Computed values

Task: estimate the r²SCAN result for CrMo$_2$Rh$_6$Pt$_3$ intermetallic (space group No. 12).
Answer: ΔH$_f$ -0.3 eV atom⁻¹

Task: estimate the HSE result for potassium iododichloride (space group No. 166).
Answer: ΔH$_f$ -1.1 eV atom⁻¹